Simulation summary

* tetragonal Ir3GaSb (iridium gallium antimonide) (P4/nmm): r²SCAN enthalpy of formation -0.10 eV per atom
* TlV3O9 (C2/c): r²SCAN enthalpy of formation -2.16 eV per atom
* Ti9Ta3Pd16 (P4/mmm): r²SCAN enthalpy of formation -0.55 eV per atom
* monoclinic NaMn2FeO6 (sodium manganese iron oxide) (C2/m): PBE0 enthalpy of formation -1.75 eV per atom